Simulation summary

Q: What does PBEsol+U give for the strontium hafnium ruthenium oxide Sr₂HfRuO₆ (I4/m)?
A: The static εr is 24.4.